{"formula": "FeScAl2N4", "sg": "No. 7", "xc": "r2SCAN meta-GGA", "heat of formation [eV atom⁻¹]": -1.25}